DFT results

r²SCAN run on non-crystalline In–Ga–Zn oxide with [In]:[Ga]:[Zn] = 2:3:1, O atom (bonded to 3 In and 1 Zn; 3.60 Å from the defect) at an O vacancy (charge +2; the missing O was bonded to 2 In and 2 Ga; nearest metals Ga at 2.2 Å, In at 2.4 Å, In at 2.5 Å, Ga at 3.0 Å and Ga at 3.3 Å) (remark: not checked against measurements; a learned potential made the glass; without the cell's charged background, about 0.2 eV higher per unit of positive charge; with the core hole its sign may differ) finished: initial-state O 1s binding-energy shift (relative to its element's mean in the defect-free film) = 0.16 eV, initial-state O 1s binding-energy shift (relative to the same atom without the defect) = 0.32 eV
r²SCAN run on amorphous Ga2O3 (a-Ga2O3), O atom (bonded to 3 Ga; 2.89 Å from the defect) at an O vacancy holding one H (charge +1; as H on metal; the missing O was bonded to 3 Ga; nearest metals Ga at 1.9 Å, Ga at 2.2 Å, Ga at 2.2 Å, Ga at 3.2 Å and Ga at 3.4 Å) (remark: not checked against measurements; a learned potential made the glass; without the cell's charged background, about 0.2 eV higher per unit of positive charge; with the core hole its sign may differ) finished: initial-state O 1s binding-energy shift (relative to its element's mean in the defect-free film) = 0.57 eV, initial-state O 1s binding-energy shift (relative to the same atom without the defect) = 0.37 eV
r²SCAN run on amorphous Ga-Zn oxide (Ga:Zn = 1:5), O atom (bonded to 3 Zn; 3.91 Å from the defect) at an O vacancy holding one H (charge +1; as H on metal; the missing O was bonded to 1 Ga and 2 Zn; nearest metals Ga at 1.8 Å, Zn at 1.9 Å, Zn at 2.4 Å, Zn at 3.3 Å and Zn at 3.6 Å) (remark: not checked against measurements; a learned potential made the glass; without the cell's charged background, about 0.2 eV higher per unit of positive charge; with the core hole its sign may differ) finished: initial-state O 1s binding-energy shift (relative to its element's mean in the defect-free film) = -0.48 eV, initial-state O 1s binding-energy shift (relative to the same atom without the defect) = 0.03 eV
r²SCAN run on amorphous ternary oxide containing indium and zinc in a mole ratio of 1 to 1, O atom (bonded to 2 In and 2 Zn; 2.97 Å from the defect) at interstitial H (charge -1; as H on metal; nearest metals Zn at 1.6 Å, Zn at 1.6 Å, In at 2.9 Å, In at 2.9 Å and In at 3.2 Å) (remark: not checked against measurements; a learned potential made the glass; usually not the lowest form at this charge; includes a lasting rearrangement of the glass; without the cell's charged background, about 0.2 eV higher per unit of positive charge; with the core hole its sign may differ) finished: initial-state O 1s binding-energy shift (relative to its element's mean in the defect-free film) = 0.18 eV, initial-state O 1s binding-energy shift (relative to the same atom without the defect) = -0.11 eV
r²SCAN run on amorphous ternary oxide containing gallium and zinc in a mole ratio of 5 to 1, O atom (bonded to 2 Ga and 1 Zn; 3.60 Å from the defect) at an O vacancy holding two H (charge 0; as two H on metals; the missing O was bonded to 3 Ga; nearest metals Ga at 1.7 Å, Ga at 1.9 Å, Ga at 2.1 Å, Zn at 2.9 Å and Ga at 3.0 Å) (remark: not checked against measurements; a learned potential made the glass; with the core hole its sign may differ) finished: initial-state O 1s binding-energy shift (relative to its element's mean in the defect-free film) = -0.37 eV, initial-state O 1s binding-energy shift (relative to the same atom without the defect) = -0.34 eV
r²SCAN run on a-InGaZnO4 (cooling rate 3 K/ps), O atom (bonded to 2 In, 1 Ga and 1 Zn; 2.70 Å from the defect) at an O vacancy with one H 2.4 Å away (charge -1; as H on metal; the missing O was bonded to 2 Ga and 1 Zn; the metals nearest to the vacant site are Zn at 1.4 Å, Ga at 1.4 Å, Ga at 2.0 Å, Zn at 3.4 Å and Zn at 3.7 Å) (remark: not checked against measurements; a learned potential made the glass; it may ionize in a larger cell; metals trap two of the electrons, and in HSE06 such forms are almost never as stable as charge +1; without the cell's charged background, about 0.2 eV higher per unit of positive charge; with the core hole its sign may differ) finished: initial-state O 1s binding-energy shift (relative to its element's mean in the defect-free film) = 0.01 eV, initial-state O 1s binding-energy shift (relative to the same atom without the defect) = -0.41 eV
r²SCAN run on amorphous ternary oxide containing indium and gallium in a mole ratio of 2 to 1, O atom (bonded to 4 In; 2.87 Å from the defect) at an O vacancy (charge 0; the missing O was bonded to 4 In; nearest metals In at 1.6 Å, In at 2.2 Å, In at 2.2 Å, In at 2.6 Å and In at 3.6 Å) (remark: not checked against measurements; a learned potential made the glass; with the core hole its sign may differ) finished: initial-state O 1s binding-energy shift (relative to its element's mean in the defect-free film) = 0.62 eV, initial-state O 1s binding-energy shift (relative to the same atom without the defect) = 0.30 eV
r²SCAN run on non-crystalline In–Ga–Zn oxide with [In]:[Ga]:[Zn] = 1:4:1, O atom (bonded to 2 Ga and 1 Zn; 2.85 Å from the defect) at an O vacancy with one H 3.1 Å away (charge -1; as H on metal; the missing O was bonded to 3 Ga; the metals nearest to the vacant site are Ga at 1.6 Å, Ga at 2.3 Å, Ga at 2.6 Å, Ga at 3.0 Å and Zn at 3.2 Å) (remark: not checked against measurements; a learned potential made the glass; it may ionize in a larger cell; metals trap two of the electrons, and in HSE06 such forms are almost never as stable as charge +1; includes a lasting rearrangement of the glass; without the cell's charged background, about 0.2 eV higher per unit of positive charge; with the core hole its sign may differ) finished: initial-state O 1s binding-energy shift (relative to its element's mean in the defect-free film) = 0.16 eV, initial-state O 1s binding-energy shift (relative to the same atom without the defect) = 0.08 eV
r²SCAN run on amorphous ternary oxide containing indium and zinc in a mole ratio of 5 to 1, O atom (bonded to 3 In; 3.25 Å from the defect) at interstitial H (charge +1; as a hydroxyl; nearest metals In at 2.6 Å, In at 2.8 Å, In at 2.9 Å, In at 2.9 Å and In at 3.1 Å) (remark: not checked against measurements; a learned potential made the glass; without the cell's charged background, about 0.2 eV higher per unit of positive charge; with the core hole its sign may differ) finished: initial-state O 1s binding-energy shift (relative to its element's mean in the defect-free film) = -0.37 eV, initial-state O 1s binding-energy shift (relative to the same atom without the defect) = -0.05 eV
r²SCAN run on non-crystalline In–Ga–Zn oxide with [In]:[Ga]:[Zn] = 3:1:1, O atom (bonded to 2 In and 1 Zn; to 2 In and 2 Zn without the defect; 2.29 Å from the defect) at interstitial H (charge +1; as a hydroxyl; nearest metals Zn at 2.3 Å, Zn at 2.5 Å, In at 2.6 Å, In at 2.8 Å and In at 2.8 Å) (remark: not checked against measurements; a learned potential made the glass; includes a lasting rearrangement of the glass; without the cell's charged background, about 0.2 eV higher per unit of positive charge; with the core hole its sign may differ) finished: initial-state O 1s binding-energy shift (relative to its element's mean in the defect-free film) = -0.30 eV, initial-state O 1s binding-energy shift (relative to the same atom without the defect) = -0.20 eV
r²SCAN run on amorphous In2O3 (a-In2O3), O atom (bonded to 4 In; 3.38 Å from the defect) at an O vacancy (charge +2; the missing O was bonded to 4 In; nearest metals In at 2.1 Å, In at 2.3 Å, In at 2.6 Å, In at 2.7 Å and In at 3.3 Å) (remark: not checked against measurements; a learned potential made the glass; without the cell's charged background, about 0.2 eV higher per unit of positive charge; with the core hole its sign may differ) finished: initial-state O 1s binding-energy shift (relative to its element's mean in the defect-free film) = 0.26 eV, initial-state O 1s binding-energy shift (relative to the same atom without the defect) = 0.29 eV
r²SCAN run on non-crystalline In–Ga–Zn oxide with [In]:[Ga]:[Zn] = 3:2:1, O atom (bonded to 1 In and 3 Ga; 3.63 Å from the defect) at an O vacancy holding two H (charge 0; as two H on metals; the missing O was bonded to 2 In and 2 Ga; nearest metals Ga at 1.6 Å, Ga at 1.9 Å, In at 2.9 Å, In at 3.4 Å and In at 3.5 Å) (remark: not checked against measurements; a learned potential made the glass; includes a lasting rearrangement of the glass; with the core hole its sign may differ) finished: initial-state O 1s binding-energy shift (relative to its element's mean in the defect-free film) = 0.72 eV, initial-state O 1s binding-energy shift (relative to the same atom without the defect) = 0.20 eV
r²SCAN run on amorphous In-Ga-Zn oxide (In:Ga:Zn = 2:1:3), O atom (bonded to 3 In and 1 Zn; to 2 In and 2 Zn without the defect; 3.85 Å from the defect) at interstitial H (charge -1; as H on metal; nearest metals Zn at 1.7 Å, Zn at 1.8 Å, Zn at 1.9 Å, Ga at 3.5 Å and In at 3.5 Å) (remark: not checked against measurements; a learned potential made the glass; usually not the lowest form at this charge; includes a lasting rearrangement of the glass; without the cell's charged background, about 0.2 eV higher per unit of positive charge; with the core hole its sign may differ) finished: initial-state O 1s binding-energy shift (relative to its element's mean in the defect-free film) = -0.02 eV, initial-state O 1s binding-energy shift (relative to the same atom without the defect) = 0.16 eV
r²SCAN run on amorphous ternary oxide containing gallium and zinc in a mole ratio of 1 to 1, O atom (bonded to 2 Ga and 1 Zn; 3.60 Å from the defect) at an O vacancy (charge 0; the missing O was bonded to 1 Ga and 2 Zn; nearest metals Ga at 1.5 Å, Zn at 1.8 Å, Zn at 2.1 Å, Ga at 2.8 Å and Ga at 3.3 Å) (remark: not checked against measurements; a learned potential made the glass; with the core hole its sign may differ) finished: initial-state O 1s binding-energy shift (relative to its element's mean in the defect-free film) = -0.01 eV, initial-state O 1s binding-energy shift (relative to the same atom without the defect) = -0.19 eV
r²SCAN run on amorphous Ga-Zn oxide (Ga:Zn = 2:1), O atom (bonded to 1 Ga and 2 Zn; 3.02 Å from the defect) at an O vacancy (charge 0; the missing O was bonded to 2 Ga and 1 Zn; nearest metals Ga at 1.4 Å, Zn at 1.7 Å, Ga at 1.8 Å, Zn at 3.3 Å and Ga at 3.5 Å) (remark: not checked against measurements; a learned potential made the glass; with the core hole its sign may differ) finished: initial-state O 1s binding-energy shift (relative to its element's mean in the defect-free film) = -0.41 eV, initial-state O 1s binding-energy shift (relative to the same atom without the defect) = -0.02 eV
r²SCAN run on amorphous ternary oxide containing indium and zinc in a mole ratio of 1 to 5, O atom (bonded to 1 In and 3 Zn; 3.02 Å from the defect) at an O vacancy holding one H (charge +1; as H on metal; the missing O was bonded to 1 In and 3 Zn; nearest metals Zn at 2.0 Å, Zn at 2.2 Å, In at 2.6 Å, Zn at 2.7 Å and Zn at 3.2 Å) (remark: not checked against measurements; a learned potential made the glass; without the cell's charged background, about 0.2 eV higher per unit of positive charge; with the core hole its sign may differ) finished: initial-state O 1s binding-energy shift (relative to its element's mean in the defect-free film) = 0.70 eV, initial-state O 1s binding-energy shift (relative to the same atom without the defect) = 0.23 eV
r²SCAN run on amorphous ternary oxide containing indium and gallium in a mole ratio of 1 to 2, O atom (bonded to 1 In and 2 Ga; 3.16 Å from the defect) (the lower in shift of 2 such) at interstitial H (charge +1; as a hydroxyl; nearest metals Ga at 2.5 Å, In at 2.9 Å, In at 2.9 Å, Ga at 3.0 Å and Ga at 3.2 Å) (remark: not checked against measurements; a learned potential made the glass; the structure isn't a minimum in HSE06; without the cell's charged background, about 0.2 eV higher per unit of positive charge; with the core hole its sign may differ) finished: initial-state O 1s binding-energy shift (relative to its element's mean in the defect-free film) = 0.23 eV, initial-state O 1s binding-energy shift (relative to the same atom without the defect) = 0.04 eV
r²SCAN run on non-crystalline In–Ga–Zn oxide with [In]:[Ga]:[Zn] = 1:3:6, O atom (bonded to 1 In, 1 Ga and 2 Zn; 3.70 Å from the defect) at an O vacancy (charge +2; the missing O was bonded to 1 Ga and 2 Zn; nearest metals Zn at 2.3 Å, Zn at 2.4 Å, Zn at 2.9 Å, Ga at 3.0 Å and Ga at 3.1 Å) (remark: not checked against measurements; a learned potential made the glass; includes a lasting rearrangement of the glass; without the cell's charged background, about 0.2 eV higher per unit of positive charge; with the core hole its sign may differ) finished: initial-state O 1s binding-energy shift (relative to its element's mean in the defect-free film) = 0.54 eV, initial-state O 1s binding-energy shift (relative to the same atom without the defect) = 0.39 eV
r²SCAN run on amorphous ternary oxide containing indium and gallium in a mole ratio of 1 to 5, O atom (bonded to 1 In and 2 Ga; 2.60 Å from the defect) at an O vacancy (charge 0; the missing O was bonded to 3 Ga; nearest metals Ga at 1.5 Å, Ga at 1.5 Å, Ga at 3.4 Å, Ga at 3.7 Å and Ga at 3.7 Å) (remark: not checked against measurements; a learned potential made the glass; includes a lasting rearrangement of the glass; with the core hole its sign may differ) finished: initial-state O 1s binding-energy shift (relative to its element's mean in the defect-free film) = -0.47 eV, initial-state O 1s binding-energy shift (relative to the same atom without the defect) = -0.46 eV
r²SCAN run on amorphous ternary oxide containing gallium and zinc in a mole ratio of 1 to 2, O atom (bonded to 2 Ga and 2 Zn; 3.40 Å from the defect) at an O vacancy holding two H (charge +2; as one H on metal and a hydroxyl; the missing O was bonded to 2 Ga and 1 Zn; nearest metals Ga at 1.9 Å, Ga at 1.9 Å, Ga at 2.9 Å, Zn at 3.0 Å and Zn at 3.3 Å) (remark: not checked against measurements; a learned potential made the glass; without the cell's charged background, about 0.2 eV higher per unit of positive charge; with the core hole its sign may differ) finished: initial-state O 1s binding-energy shift (relative to its element's mean in the defect-free film) = 1.18 eV, initial-state O 1s binding-energy shift (relative to the same atom without the defect) = 0.36 eV
r²SCAN run on non-crystalline In–Ga–Zn oxide with [In]:[Ga]:[Zn] = 5:1:3, O atom (bonded to 4 In; 2.79 Å from the defect) at an O vacancy holding two H (charge 0; as two H on metals; the missing O was bonded to 2 In and 2 Zn; nearest metals In at 2.1 Å, Zn at 2.3 Å, In at 2.4 Å, Zn at 2.6 Å and Zn at 3.7 Å) (remark: not checked against measurements; a learned potential made the glass; with the core hole its sign may differ) finished: initial-state O 1s binding-energy shift (relative to its element's mean in the defect-free film) = -0.22 eV, initial-state O 1s binding-energy shift (relative to the same atom without the defect) = -0.08 eV
r²SCAN run on amorphous In-Ga-Zn oxide (In:Ga:Zn = 2:1:1), O atom (bonded to 3 In; 3.77 Å from the defect) at an O vacancy (charge +2; the missing O was bonded to 3 In and 1 Ga; nearest metals In at 2.2 Å, In at 2.3 Å, Ga at 2.4 Å, In at 2.5 Å and In at 3.3 Å) (remark: not checked against measurements; a learned potential made the glass; without the cell's charged background, about 0.2 eV higher per unit of positive charge; with the core hole its sign may differ) finished: initial-state O 1s binding-energy shift (relative to its element's mean in the defect-free film) = 0.07 eV, initial-state O 1s binding-energy shift (relative to the same atom without the defect) = -0.01 eV
r²SCAN run on amorphous ternary oxide containing indium and zinc in a mole ratio of 2 to 1, O atom (bonded to 3 In; 3.65 Å from the defect) at an O vacancy holding one H (charge -1; as H on metal; the missing O was bonded to 3 In and 1 Zn; nearest metals In at 1.9 Å, In at 2.1 Å, In at 2.6 Å, Zn at 2.7 Å and In at 2.9 Å) (remark: not checked against measurements; a learned potential made the glass; it may ionize in a larger cell; metals trap two of the electrons, and in HSE06 such forms are almost never as stable as charge +1; without the cell's charged background, about 0.2 eV higher per unit of positive charge; with the core hole its sign may differ) finished: initial-state O 1s binding-energy shift (relative to its element's mean in the defect-free film) = -0.19 eV, initial-state O 1s binding-energy shift (relative to the same atom without the defect) = 0.00 eV
r²SCAN run on amorphous In-Ga oxide (In:Ga = 1:1), O atom (bonded to 2 In and 1 Ga; 1.66 Å from the defect) at interstitial H (charge +1; as a hydroxyl; nearest metals In at 2.4 Å, Ga at 2.4 Å, Ga at 2.5 Å, In at 2.6 Å and In at 3.8 Å) (remark: not checked against measurements; a learned potential made the glass; without the cell's charged background, about 0.2 eV higher per unit of positive charge; with the core hole its sign may differ) finished: initial-state O 1s binding-energy shift (relative to its element's mean in the defect-free film) = 0.40 eV, initial-state O 1s binding-energy shift (relative to the same atom without the defect) = 0.58 eV